With DFT (PBEsol), we obtain for a neutral Pt-on-As antisite defect in YPt5As in P4/mmm, tetragonal (28-atom cell) an electronic density of states near the Fermi level (within about 0.4 eV) of 0.411 states/eV per atom.

With r²SCAN+rVV10, we obtain for Zr2Ta2WC5 in Cm an electronic density of states near the Fermi level (within about 0.4 eV) of 0.281 states/eV per atom.

Calculations on Mg2CoZn3 in R-3m, rhombohedral with SCAN yield an electronic density of states near the Fermi level (within about 0.4 eV) of 0.445 states/eV per atom.

Calculations on MoWNi8 in P2/m, monoclinic with hybrid DFT (HSE06) (remark: doubtful: the cell isn't fully relaxed) yield an electronic density of states near the Fermi level (within about 0.4 eV) of 0.448 states/eV per atom, an electron spin polarization in an energy window around EF of -19.93 % and a largest on-site spin moment of 1.002 μB.

Calculations on Ti incorporated on the Sc sublattice (next to 3 As, 3 Ga and 2 Sc) in Sc10Ga3As3 in P-62m, hexagonal (10% Ti) with DFT (LDA) (remark: doubtful: the average over energy may be far from the value at the Fermi level itself, and can even change the other way) yield an electronic density of states near the Fermi level (within about 0.4 eV) of 0.854 states/eV per atom.

With hybrid DFT (HSE06), we obtain for MoPt3 in P4/mmm, tetragonal an electronic density of states near the Fermi level (within about 0.4 eV) of 0.625 states/eV per atom.

With DFT (PBEsol), we obtain for Ga incorporated on the Pt sublattice (next to 3 Pt and 3 Te) in Pt2Te3 in C2/m, monoclinic (1 in 12) an electronic density of states near the Fermi level (within about 0.4 eV) of 0.377 states/eV per atom.

With MS-PBEl, we obtain for Li incorporated on the Ru sublattice in marcasite-type RuN2 (1 in 8) an electronic density of states near the Fermi level (within about 0.4 eV) of 0.367 states/eV per atom.